Calculated properties

According to r²SCAN ΔSCF, an O atom (neighbours Ga at 1.83 Å (which has 4 O), Zn at 1.95 Å (4 O), In at 2.06 Å (5 O); 2.53 Å from the defect) at an O vacancy (charge 0; the missing O was bonded to 1 In and 2 Zn; nearest metals Zn at 1.9 Å, In at 1.9 Å, Zn at 2.3 Å, Ga at 2.8 Å and Ga at 3.0 Å) in InGaZnO4 in the amorphous phase (remark: not checked against measurements; a learned potential made the glass) has a core-level O 1s binding-energy shift (relative to its element's mean in the defect-free film) of 0.17 eV.